Computed values

OFR2 predicts that tetragonal VCu3 (space group P4/mmm, #123) (remark: doubtful: it includes the strain energy of another functional's geometry) has a formation energy per atom of 0.1 eV per atom.

DFT-HSE06 predicts that tetragonal HfV2WO10 (space group P4, #75) has a formation energy per atom of -2.6 eV per atom.

rVV10 predicts that Ti2ReSe2Te4 (space group P3m1) has a formation energy per atom of -0.4 eV per atom.

DFT-r2SCAN gives trigonal Sc3PBi2 (space group P-3m1, #164) a formation energy per atom of -1.1 eV per atom.

DFT (LDA) gives orthorhombic CuNi2AuIn2 (space group Cmmm, #65) (remark: doubtful: it includes the strain energy of another functional's geometry) a formation energy per atom of 0.0 eV per atom.

GAM gives tetragonal Y2ScInN4 (space group I-4m2, #119) (remark: doubtful: it includes the strain energy of another functional's geometry) a formation energy per atom of -0.6 eV per atom.

BEEF-vdW predicts that orthorhombic LaInHgTe3 (space group Cmcm, #63) (remark: doubtful: it includes the strain energy of another functional's geometry) has a formation energy per atom of -0.7 eV per atom.

rev-vdW-DF2 gives monoclinic titanium ditelluride (space group C2/m, #12) a formation energy per atom of -0.7 eV per atom. Measurements on TiTe2 (P-3m1) find a formation enthalpy of -50.9 kcal/mol.

MACE-MPA-0 (machine-learned potential) gives trigonal AlB2N2P (space group P3m1, #156) a formation energy per atom of -0.6 eV per atom.

DFT-PBEsol predicts that rhombohedral TlLi2BiCl6 (space group R-3, #148) has a formation energy per atom of -1.4 eV per atom.

DFT-r2SCAN gives triclinic Rb2K2Ag2AsP (space group P1, #1) (P1-ordered, unlike-pair fraction 50%) a formation energy per atom of -0.5 eV per atom.

DFT-PBEsol predicts that monoclinic KAuTeSe2 (space group C2/c, #15) has a formation energy per atom of -0.4 eV per atom.

DFT-HSE06 predicts that CoCrSb (space group Pnma) (remark: doubtful: it relaxed to a cell whose proportions differ from the given one's by over 8%) has a formation energy per atom of 0.0 eV per atom.

DFT-r2SCAN gives cubic CaInCl6 (space group Fm-3m, #225) a formation energy per atom of -1.5 eV per atom.

DFT-r2SCAN gives tetragonal Sc4Pd4SnPb (space group P4/mbm, #127) a formation energy per atom of -0.9 eV per atom.

MACE-MPA-0 (machine-learned potential) predicts that tetragonal MnFePt4Ga2 (space group P4/mmm, #123) has a formation energy per atom of -0.5 eV per atom.

DFT-r2SCAN predicts that tetragonal Ti6CrWFe4 (space group I4/mmm, #139) has a formation energy per atom of -0.1 eV per atom.

DFT-r2SCAN predicts that hexagonal Mn3Ge (space group P6_3/mmc, #194) (remark: doubtful) has a formation energy per atom of -0.1 eV per atom.

DFT-HSE06 predicts that L12 Pt3Ag (space group Pm-3m, #221) has a formation energy per atom of 0.0 eV per atom.

PET-MAD-S 1.6 (machine-learned potential) predicts that orthorhombic CdHg2S2Se (space group Cmc2_1, #36) has a formation energy per atom of -0.4 eV per atom.

DFT-PBEsol predicts that trigonal PbMg5S6 (space group P3m1, #156) has a formation energy per atom of -1.2 eV per atom.

DFT (LDA) gives Pb6CdSTe6 (space group R3m) (remark: doubtful: it includes the strain energy of another functional's geometry) a formation energy per atom of -0.4 eV per atom.

AM05 gives tetragonal Bi2S2Te (space group I4/mmm, #139) (remark: doubtful: it includes the strain energy of another functional's geometry) a formation energy per atom of -0.1 eV per atom.

DFT-r2SCAN predicts that monoclinic In3Ga4P6As (space group Cm, #8) has a formation energy per atom of -0.4 eV per atom.